Calculated properties

La2AsSe (Pmmn) / PET-OMat-S (machine-learned potential) / volume 29 Å³/atom
MgTaIr2 (Fm-3m) / GGA-PBEsol / formation energy -0.5 eV/atom